First-principles data

Within AM05, neutral B at an interstitial site in Zr₃RhCu₂Al₃ [#157] (27-atom supercell) is found to have a density of states within about 0.4 eV of the Fermi energy of 0.664 states/eV per atom.
Neutral B at an interstitial site in Zr₂InC [#166] (52-atom cell, chemical potentials of the pure elements) was studied in HSE06 (remark: doubtful: it includes the strain energy of another functional's geometry), where its E_f equals 1.47 eV.
a Ta₃Mo₂Fe(110) slab [#123] (thickness t = 4.5 Å) was studied in r2SCAN, where its density of states within about 0.2 eV of the Fermi energy equals 0.941 states/eV per atom, its DOS spin polarization near E_F equals -25.42 % and its highest spin moment of any atom equals 2.424 μB.
Within MS0, Co₇Ni [#225] is found to have a density of states within about 0.4 eV of the Fermi energy of 0.662 states/eV per atom, a DOS spin polarization near E_F of -54.52 % and a highest spin moment of any atom of 1.774 μB.
Substitutional Ag on the Sn site in ilmenite cadmium metastannate [#148] (Ag doping level: 12.5%) was studied in r2SCAN, where its lattice parameter a equals 5.475 Å, its lattice constant c equals 15.01 Å, its average distance from the dopant site to its 6 nearest neighbors equals 2.109 Å and its ΔV/V (per-atom volumes) equals -0.119 %.
Within BEEF-vdW, the (110) surface of SrLa4Se5 [I4/mmm] (12.1 Å film) (remark: doubtful: it includes the strain energy of another functional's geometry) is found to have an E_surf of 0.54 J/m2.
an AuSb(010) slab [#62] (thickness t = 7.6 Å) was studied in MS-PBEl (remark: doubtful: it includes the strain energy of another functional's geometry), where its E_surf equals 0.54 J/m2.
Within r2SCAN, a neutral He interstitial in Al2CO [I-42d] (32-atom cell) is found to have a computed widest DOS gap near the Fermi level E_F of 2.324 eV and a computed HOMO-LUMO gap of 2.324 eV.
Within HSE06, substitutional Cd on the Zn site in FeZn₂Al₆ [#157] (1/12 substitution) is found to have a density of states within about 0.4 eV of the Fermi energy of 0.304 states/eV per atom.
Within PBEsol, Sc₆FeSe₂ [#189] is found to have an average volume per atom of 18.8 Å3/atom.
Within PET-MAD-S 1.6 (machine-learned potential), Sc₆Zn₅Sn [#65] is found to have a Voigt–Reuss–Hill shear modulus of 36.95 GPa, a Young's modulus (Voigt–Reuss–Hill average) of 94.77 GPa, a Voigt-Reuss-Hill Poisson ratio ν_VRH of 0.282, a longitudinal sound speed in the polycrystalline material of 4.866 km s⁻¹, an aggregate shear-wave velocity V_S of 2.679 km s⁻¹ and a Θ_D (elastic) of 331.8 K.
Pd₆AlCd [#123] was studied in BLYP, where its density of states within about 0.4 eV of the Fermi energy equals 0.795 states/eV per atom.